{"compound": "orthorhombic Sm2Ni2Hg", "space_group": "Cmmm, No. 65", "method": "r2SCAN", "remark": "4f moments left out", "magnetic moment per atom [μB per atom]": 0.0}
{"compound": "Y2Ir3Si5", "space_group": "Ibam", "system": "(011) surface", "method": "LDA", "specific surface energy [J m-2]": 1.9}